Calculated properties

Task: estimate the HSE06 hybrid DFT result for amorphous Ga$_2$O$_3$ after uptake of one water molecule (molecular, or dissociative to give two OH) (at a site beside a void where it rests at charge 0 as two hydroxyls, with O bonded to Ga at 1.82 Å, Ga at 2.08 Å, and O bonded to Ga at 1.88 Å, Ga at 1.98 Å) (remark: a learned potential made the glass; not checked against measurements, and a related check on crystals missed; one site in one model).
Answer: energy as two hydroxyls less that as the whole molecule -0.39 eV

Task: estimate the DD-PBE0 result for a water molecule added to amorphous indium–gallium oxide (In:Ga = 3:1), either intact or as two hydroxyl groups (at a site beside a void where it rests at charge 0 as two hydroxyls, with O bonded to In at 2.06 Å, In at 2.16 Å, and O bonded to In at 2.17 Å, In at 2.21 Å) (remark: a learned potential made the glass; not checked against measurements, and a related check on crystals missed; one site in one model; includes a lasting rearrangement of the glass).
Answer: energy as two hydroxyls less that as the whole molecule -0.58 eV